cubic O<sub>3</sub>Y<sub>2</sub> (No. 206), H-N pair (H<sub>i</sub>–N<sub>O</sub>), charge -1, spin 1/2, about C1 symmetry, nucleus: Y with 6 O at 2.27 to 2.35 Å, 3.76 Å from the atom with the most spin by hybrid DFT (HSE06) (remark: hardly checked against measurements for such a metal; this charge is never the stable one; the orbital term is left out, and may be large; the isotropic part lacks core polarization) → ⁸⁹Y isotropic hyperfine coupling constant -32.0 MHz, ⁸⁹Y dipolar hyperfine coupling constant T (A∥ = A<sub>iso</sub> + 2T) -1.55 MHz